Q: What does r²SCAN give for an interstitial F at the Σ5 symmetric tilt grain boundary (210)[001] in NiSi2 with the fluorite (CaF2) structure (preferred interstitial site, areal solute density 1/1.30 nm⁻²) (remark: not checked against measurements)?
A: The interstitial segregation energy with respect to bulk NiSi2 (negative if segregation is exothermic) is -2.13 eV.